Calculated properties

AuAl2 [Fm-3m], aluminum atoms randomly occupying gold lattice sites, defect-to-lattice-site ratio 5.8:100, corresponding to 17% of the gold positions
functional: PBEsol
typical Au–Au NN distance: 4.24 angstrom
typical distance d(Au–Al) to the closest Al atom: 2.58 angstrom
typical Al–Al NN distance: 2.67 angstrom